Calculated properties

With HSE06, we obtain for CaMg2S3(010) in No. 71 (thickness t = 10.8 Å) a calculated smallest direct gap of 4.149 eV.

With PBEsol+D3(BJ), we obtain for a sheet of GaAl2Te3 in C2/m (1 layer) a calculated smallest direct gap of 1.543 eV.

With HSE06, we obtain for the (010) surface of InAlSe2 in P-1 (5.0 Å film) a calculated smallest direct gap of 2.160 eV.

With r²SCAN+D3(BJ), we obtain for ordered Mg0.5Hg0.5Te(110) in No. 122 (thickness t = 9.1 Å) a calculated smallest direct gap of 1.864 eV.

With HSE06, we obtain for the (10-10) surface of Pb6Se5Te in P-3m1 (3.8 Å film) a calculated smallest direct gap of 1.328 eV.

Calculations on LiBa2AlS4 in No. 11 with HSE03 yield a calculated smallest direct gap of 3.156 eV.

With HSE06, we obtain for Cs2TiF4Cl2(010) in No. 12 (thickness t = 10.3 Å) a calculated smallest direct gap of 4.784 eV.

In experiments on bulk GaAs0.5Sb0.5 (alloy, F-43m), the band gap is 0.81 eV. With HISS, we obtain for ordered GaAs0.5Sb0.5(100) in No. 31 (thickness t = 8.3 Å) a calculated smallest direct gap of 1.708 eV.

Calculations on SrCaGe in No. 129 with GW (G0W0@r²SCAN) yield a calculated smallest direct gap of 1.170 eV.

With BEEF-vdW, we obtain for the (10-10) facet of ZnSnF6 (zinc hexafluorostannate) in No. 148 (thickness t = 7.6 Å) a calculated smallest direct gap of 2.238 eV.

Calculations on the (100) surface of In4S3Se3 in C2 (14.7 Å film) with HSEsol yield a calculated smallest direct gap of 1.100 eV.

With HSEsol, we obtain for the (100) facet of CaO2 (calcium peroxide) in No. 33 (thickness t = 14.0 Å) a calculated smallest direct gap of 3.995 eV.